Computed values

Compound & Functional & Zr-C distance in the transition state (breaking bond) [Å] & Magnitude of the transition state's imaginary frequency (rigid slab) [cm-1] & Net Bader charge on the adsorbate in the transition state [e] & Zero-point correction to the forward barrier [eV] \\
\hline
the reaction Zr(cyclo[CCHCHCHCH])* → Zr* + cyclo[CCHCHCHCH]* on Si-terminated ZrSi2(021) (axes c < a < b) & rev-vdW-DF2 & 2.67 & 141 & -0.02 & -0.05 \\